Simulation summary

crystal & symmetry & functional & remark & result & experiment \\
\hline
rhombohedral KIO$_3$ & - & revPBE & it relaxed far from the starting structure & static dielectric constant 8.5 & KIO3 (P1): static permittivity = 16.9 (at 2 MHz) \\
uranium silicide USi$_3$ & Pm$\bar{3}$m & revPBE & - & lattice parameter a 4.039 Å & a = 4.03 Å (cubic, X-ray diffraction) \\